SnSSe, sheet, -0.8% biaxial strain in its plane | DFT-PBEsol | electron effective mass m* 0.33 mₑ